Calculated properties

Within CCSD(T)//ωB97X-D3(BJ), gaseous Ga(GeH3)Cl2 (name: dichloro(germyl)gallium) (remark: not checked against measurements) is found to have a vertical ionization energy of 10.53 eV, an adiabatic ionization energy of 9.68 eV, a vertical electron affinity of 0.38 eV, an adiabatic electron affinity of 1.50 eV and an anion vertical detachment energy of 2.60 eV.
Within ωB97M-V//ωB97X-D3(BJ), gaseous NMe2 (name: dimethylaminyl radical) (remark: not checked against measurements; spin-contaminated) is found to have a vertical ionization energy of 9.43 eV.